Calculated properties

| Crystal | Symmetry | Method | Atomic volume [Å3/atom] |
|---|---|---|---|
| monoclinic Ag16Cd7PtSi8Se24S8 | Cm, #8 | HSEsol | 24 |
| monoclinic LiSrGaO3 | Cc, #9 | DFT-r2SCAN | 13 |